First-principles data

diamond cubic Si (Fd-3m, #227), Kᵢ defect, q = +1, defect density 1×10²⁰ cm⁻³, without phonon-carrier scattering
functional: r2SCAN + T-matrix and Boltzmann transport
remark: this method missed its lab check on dopants that give free carriers
lattice thermal conductivity at 300 K (with only the defect's force-constant change, as if it had no mass): 105 W/(m K)

an intermediate of the gas-phase ligand exchange Nb(CH3O)5 + AlH3 → NbH(CH3O)4 + AlH2(CH3O), singlet, with both the old and the new bonds
functional: ωB97X-D3(BJ)
Al-O distance (bond that the reaction forms): 1.82 Å
Al-O Mayer bond order (bond that the reaction forms): 0.68